First-principles data

EAM (force field) predicts that CoPdNi2 (I4/mmm) has an elastic constant C$_{44}$ of 86.53 GPa and a ν$_H$ of 0.342.
SevenNet-l3i5 (machine-learned potential) predicts that AlScN$_2$ (P3m1) has an elastic constant C$_{44}$ of 55.47 GPa, a ν$_H$ of 0.325, a longitudinal wave speed c$_L$ in a polycrystal of 8.438 km/s, a transverse sound velocity v$_t$ of the polycrystalline aggregate of 4.296 km/s and a Debye temperature from elastic constants of 616.3 K.
LDA predicts that Fe (Fm-3m) (remark: doubtful) has an elastic constant C$_{44}$ of 283.5 GPa, a ν$_H$ of 0.254, a longitudinal wave speed c$_L$ in a polycrystal of 8.054 km/s, a transverse sound velocity v$_t$ of the polycrystalline aggregate of 4.626 km/s and a Debye temperature from elastic constants of 718.3 K. Experiment gives Fe (Im-3m) a longitudinal speed of sound of 5.96 km/s (bulk (plate) velocity) and a transverse speed of sound of 3224 m/s (293 K). Experiment gives Fe (α, Im-3m) a Poisson's ratio of 0.29 (298 K) and a Debye temperature of 470 K (bulk).
SevenNet-l3i5 (machine-learned potential) predicts that TiHfO$_2$ (P-6) has an elastic constant C$_{44}$ of 120.9 GPa, a ν$_H$ of 0.302, a longitudinal wave speed c$_L$ in a polycrystal of 6.063 km/s, a transverse sound velocity v$_t$ of the polycrystalline aggregate of 3.228 km/s and a Debye temperature from elastic constants of 479.2 K.
SevenNet-l3i5 (machine-learned potential) predicts that PbZn$_2$GeO$_6$ (R3) has an elastic constant C$_{44}$ of 51.54 GPa, a ν$_H$ of 0.333, a longitudinal wave speed c$_L$ in a polycrystal of 5.717 km/s, a transverse sound velocity v$_t$ of the polycrystalline aggregate of 2.858 km/s and a Debye temperature from elastic constants of 423.3 K.
PET-OMat-S (machine-learned potential) predicts that Ga$_3$NPAs (P3m1) has an elastic constant C$_{44}$ of 41.32 GPa.
SevenNet-l3i5+D3(BJ) (machine-learned potential) predicts that Ga$_4$Te$_2$SeS (P3m1) has an elastic constant C$_{44}$ of 6.07 GPa and a ν$_H$ of 0.331.
PET-MAD-S 1.6 (machine-learned potential) predicts that Sn2CGe (R3m) has an elastic constant C$_{44}$ of 31.07 GPa, a ν$_H$ of 0.284, a Vickers hardness (empirical model) of 5.410 GPa, a longitudinal wave speed c$_L$ in a polycrystal of 4.408 km/s, a transverse sound velocity v$_t$ of the polycrystalline aggregate of 2.422 km/s and a Debye temperature from elastic constants of 287.4 K.
Stillinger-Weber (force field) gives Zn2SeTe (P3m1) an elastic constant C$_{44}$ of 28.31 GPa, a ν$_H$ of 0.316, a longitudinal wave speed c$_L$ in a polycrystal of 4.721 km/s, a transverse sound velocity v$_t$ of the polycrystalline aggregate of 2.448 km/s and a Debye temperature from elastic constants of 276.6 K.
SevenNet-0 (machine-learned potential) gives VZrN$_2$ (P-6m2) an elastic constant C$_{44}$ of 69.19 GPa, a ν$_H$ of 0.349, a longitudinal wave speed c$_L$ in a polycrystal of 7.619 km/s, a transverse sound velocity v$_t$ of the polycrystalline aggregate of 3.671 km/s and a Debye temperature from elastic constants of 561.6 K.
PBE+D4 predicts that CuPt-ordered In$_2$PAs (R3m) (remark: doubtful) has an elastic constant C$_{44}$ of 23.90 GPa, a ν$_H$ of 0.301, a Vickers hardness (empirical model) of 4.015 GPa, a longitudinal wave speed c$_L$ in a polycrystal of 4.274 km/s, a transverse sound velocity v$_t$ of the polycrystalline aggregate of 2.281 km/s and a Debye temperature from elastic constants of 252.1 K.
PET-MAD-S 1.6 (machine-learned potential) predicts that InKBr$_2$ (P-3m1) has an elastic constant C$_{44}$ of 11.37 GPa.